With GGA-PBEsol, we obtain for Co2MnGe (Cmmm, #65) a lattice parameter a of 5.526 angstrom, a unit-cell edge length b of 5.529 angstrom, a cell length c of 3.003 angstrom, a crystal density of 8.885 g/cc, a mean nearest-neighbor separation of 2.464 angstrom and a mean nearest-neighbour (NN) distance of manganese for a coordination number of 14 of 2.627 angstrom.